With PET-OMAD-S (machine-learned potential), we obtain for ordered Hf<sub>0.75</sub>Zr<sub>0.25</sub>N [C2/m] (C2/m ordering, 46% unlike pairs) a total energy with respect to the C2/m configuration with 42% unlike-atom pairs of 3.391 meV atom⁻¹.

Calculations on ordered Mg<sub>0.75</sub>Zn<sub>0.25</sub>O [C2/c] with DFT (PBEsol) (remark: doubtful: it includes the strain energy of another functional's geometry) yield a total energy with respect to the C2/m configuration with 42% unlike-atom pairs of -0.011 meV atom⁻¹.

Calculations on Y3InN4 [Cmmm] with DFT (PBE) yield a total energy with respect to the C2/m configuration with 42% unlike-atom pairs of 1.067 meV atom⁻¹.

With PET-OMat-S (machine-learned potential), we obtain for ordered Sc<sub>0.75</sub>In<sub>0.25</sub>N [C2/m] (C2/m ordering, 46% unlike pairs) a total energy with respect to the C2/m configuration with 42% unlike-atom pairs of 10.51 meV atom⁻¹.